First-principles data

Within PET-MAD-S 1.6 (machine-learned potential), epsilon-CoSi is found to have a softest optical mode frequency at q = 0 (negative if unstable) of 187.1 1/cm.
ordered Si$_{0.1}$Ge$_{0.9}$ in Imm2 (-0.5% biaxial strain in the (100) plane) was studied in DFT-PBEsol, where its lattice constant a equals 4.019 angstrom, its unit-cell parameter b equals 19.91 angstrom, its unit cell dimension c equals 5.621 angstrom, its ρ$_{calc}$ equals 5.035 g/cc, its mean nearest-neighbour distance equals 2.432 angstrom and its shortest bond length from Si to its first coordination sphere equals 2.400 angstrom.
Within DFT-PBEsol, ordered CdAl$_{1.5}$Ga$_{0.5}$S$_4$ in C2 (+3% biaxial strain in the (010) plane) (remark: doubtful) is found to have a hole conductivity effective mass (directional harmonic mean) of 1.057 mₑ.
GeS$_2$ in P4$_2$/nmc was studied in GW (G₀W₀@PBE), where its calculated minimum direct energy gap equals 2.339 eV.
Within DFT-PBEsol, TaCrC2 in R-3m is found to have a mean atomic volume of 9.8 Å³ per atom.
AgLiCaS2 in I-4m2 was studied in DFT-PBEsol, where its electron effective mass m* equals 0.23 mₑ.
Within DFT-PBEsol, InCa$_2$ in Pnma (-2% biaxial strain in the (001) plane) is found to have a N(E) within ~0.4 eV of E$_F$ of 0.778 states/eV per atom, a total energy per atom referenced to zero strain of 5.129 meV atom⁻¹ and an average in-plane stress (tensile positive) of -1.316 GPa.
Within MACE-MPA-0 (machine-learned potential), LaMg$_2$ in P6$_3$/mmc is found to have an E$_f$ of 0.04 eV per atom.
A sheet of GeSc$_2$SeTe$_3$ (+0.5% biaxial strain in its plane) was studied in LDA+SOC (remark: doubtful), where its E$_{vac}$ − E$_F$ equals 4.93 eV.
SnBaS$_2$ in P2$_1$/c (-1% uniaxial strain along [010]) was studied in DFT-PBEsol (remark: without LO-TO splitting), where its ω$_{max}$(Γ) equals 277 1/cm.
Within DFT-PBEsol, AlIn$_2$As$_3$ in I-4m2 (on the lattice of In2AlP3) is found to have a mean nearest-neighbour distance of 2.460 angstrom and a mean distance between the arsenic site and the 4 closest atoms of 2.486 angstrom.
TaWNbSi$_6$ in Fmm2 was studied in DFT-PBEsol, where its N(E) within ~0.2 eV of E$_F$ equals 0.262 states/eV per atom.